Calculated properties

Measurements on BaO (rock salt, Fm-3m) find a shear modulus of 36.79 GPa (296 K, adiabatic, Hill average of single-crystal constants, ultrasonic pulse). We ran DFT-r2SCAN on B8 barium monoxide and found that its shear modulus of elasticity is 30 GPa and its Young's modulus of elasticity is 79 GPa. We ran DFT-r2SCAN on Au(SO2)(AsF6) (P2_1/c, no. 14) and found that its shear modulus of elasticity is 4 GPa and its Young's modulus of elasticity is 9 GPa. When the zirconium selenide Zr5Se8 (C2/m, no. 12) is calculated with DFT-r2SCAN, the shear modulus of elasticity is 37 GPa and the Young's modulus of elasticity is 92 GPa. We ran DFT-r2SCAN on Heusler Fe2CrAl and found that its shear modulus of elasticity is 82 GPa and its Young's modulus of elasticity is 205 GPa.